crystal & system & method & remark & result \\
\hline
wurtzite AlN with Nd on 4.17% of the cation sites & stress-free, one quasi-random Al46Nd2N48 cell, uniform polarization reversal through the layered hexagonal structure & HSE06 on r²SCAN+rVV10 geometries & not checked against measurements & ferroelectric switching energy barrier 247.6 meV per formula unit \\
Sr and Zr co-doped wurtzite GaN (25% and 25% of cation sites, respectively) & fully relaxed, one Ga$_{24}$Sr$_{12}$Zr$_{12}$N$_{48}$ SQS, uniform switching through the layered hexagonal (P6_3/mmc) structure & HSE06 on r²SCAN+rVV10 geometries & not checked against measurements & ferroelectric switching energy barrier 196.2 meV per formula unit \\
polar orthorhombic (Pca21) HfO2 with Mg on 6.25% of the cation sites and Nb on 12.5% of the cation sites & stress-free, one quasi-random Hf26Nb4Mg2O64 cell, uniform polarization reversal through the tetragonal structure & LDA & not checked against measurements; the tetragonal structure is distorted & ferroelectric switching energy barrier 63.5 meV per formula unit; ΔE between final and initial polarization states, E$_{final}$ − E$_{initial}$, with dopants kept on their original sites -7.4 meV per formula unit; spontaneous polarisation along c, taken as half the switched charge 56.5 μC/cm2 \\
wurtzite AlN with Mg and Zr substituting for 12.5% and 12.5% of all cations, respectively, and occupying entire [0001] cation columns & homogeneous ferroelectric switching via the layered hexagonal (h-BN-like) state, Al$_{36}$Mg$_{6}$Zr$_{6}$N$_{48}$ supercell, zero external stress & r²SCAN+rVV10 & not checked against measurements & ferroelectric switching energy barrier 154.1 meV per formula unit; ΔE between final and initial polarization states, E$_{final}$ − E$_{initial}$, with dopants kept on their original sites 4.2 meV per formula unit; spontaneous polarisation along c, taken as half the switched charge 115.2 μC/cm2 \\
HfO$_{2}$ (polar orthorhombic Pca2₁) doped with Gd on 6.25% of the cation sublattice and charge-balanced by vacancies on 1.56% of O sites & (001) epitaxial film, biaxial strain of +1%, alloy modelled by one Hf$_{30}$Gd$_{2}$O$_{63}$ SQS, spatially uniform switching by oxygen transit through the metal planes, via Pbcm & HSE06 on r²SCAN+rVV10 geometries & not checked against measurements & ferroelectric switching energy barrier 193.6 meV per formula unit \\
wurtzite Al$_{0.67}$Sc$_{0.33}$N with Zn on 8.33% of the cation sites and O on 8.33% of the anion sites & fully relaxed, one Al$_{28}$Sc$_{16}$Zn$_{4}$N$_{44}$O$_{4}$ SQS, uniform switching through the layered hexagonal (P6_3/mmc) structure & r²SCAN & not checked against measurements & ferroelectric switching energy barrier 98.4 meV per formula unit; ΔE between final and initial polarization states, E$_{final}$ − E$_{initial}$, with dopants kept on their original sites 15.6 meV per formula unit \\
polar orthorhombic (Pca21) ZrO2 with Lu on 6.25% of the cation sites and compensating vacancies on 1.56% of the O sites & (111) film at 0% biaxial strain, one quasi-random Zr30Lu2O63 cell, uniform polarization reversal through the tetragonal structure & GGA-PBEsol & not checked against measurements & ferroelectric switching energy barrier 31.2 meV per formula unit; ΔE between final and initial polarization states, E$_{final}$ − E$_{initial}$, with dopants kept on their original sites 8.2 meV per formula unit; spontaneous polarisation along c, taken as half the switched charge 49.6 μC/cm2 \\
Be and Si co-doped wurtzite AlN (4.17% and 4.17% of cation sites, respectively) & fully relaxed, one Al$_{44}$Be$_{2}$Si$_{2}$N$_{48}$ SQS, uniform switching through the layered hexagonal (P6_3/mmc) structure & HSE06 on r²SCAN+rVV10 geometries & not checked against measurements & ferroelectric switching energy barrier 238.4 meV per formula unit \\
polar orthorhombic ZrO$_{2}$ (space group Pca2_1) with 6.25% of the cations replaced by Zn and 6.25% by Mo & zero external stress, one special quasi-random Zr$_{28}$Zn$_{2}$Mo$_{2}$O$_{64}$ cell, domain-wall-free switching with interchange of the spacer and polar layers & HSE06 on r²SCAN+rVV10 geometries & not checked against measurements & ferroelectric switching energy barrier 14.5 meV per formula unit \\
HfO$_{2}$ (polar orthorhombic Pca2₁) doped with Y on 6.25% of the cation sublattice and charge-balanced by vacancies on 1.56% of O sites & film orientation (111), biaxial strain -1%, one Hf$_{30}$Y$_{2}$O$_{63}$ SQS, switching path: uniform, polar ↔ spacer layer swap & r²SCAN+rVV10 & not checked against measurements & ferroelectric switching energy barrier 66.3 meV per formula unit; ΔE between final and initial polarization states, E$_{final}$ − E$_{initial}$, with dopants kept on their original sites 17.3 meV per formula unit; spontaneous polarisation along c, taken as half the switched charge 51.4 μC/cm2; out-of-plane spontaneous polarization 30.3 μC/cm2 \\
wurtzite GaN with Zn on 8.33% of the cation sites and Zr on 8.33% of the cation sites & (0001) film at +2% biaxial strain, one quasi-random Ga40Zn4Zr4N48 cell, lowest unconstrained path found for polarization reversal in 48 formula units & r²SCAN & not checked against measurements & ferroelectric switching energy barrier 90.3 meV per formula unit \\
polar orthorhombic (Pca21) HfO2 with Al on 6.25% of the cation sites and Mo on 3.12% of the cation sites & stress-free, one quasi-random Hf29Al2MoO64 cell, uniform polarization reversal through the tetragonal structure & GGA-PBEsol & not checked against measurements; the tetragonal structure is distorted & ferroelectric switching energy barrier 47.1 meV per formula unit; ΔE between final and initial polarization states, E$_{final}$ − E$_{initial}$, with dopants kept on their original sites 9.6 meV per formula unit; spontaneous polarisation along c, taken as half the switched charge 49.0 μC/cm2 \\